Simulation summary

Task: estimate the DFT (r2SCAN) result for an O atom (bonded to 2 Ga and 1 Zn; 2.54 Å from the defect) at interstitial H (charge -1; as a hydroxyl; nearest metals Zn at 2.5 Å, In at 2.7 Å, Ga at 2.9 Å, In at 3.0 Å and In at 3.0 Å) in a-InGaZnO₄ (cooling rate 270 K/ps) (remark: such values missed their lab check; a learned potential made the glass; it may ionize in a larger cell; metals trap two of the electrons, and in HSE06 such forms are almost never as stable as charge +1).
Answer: ¹⁷O QCC (C_Q) 5.30 MHz and ηQ 0.34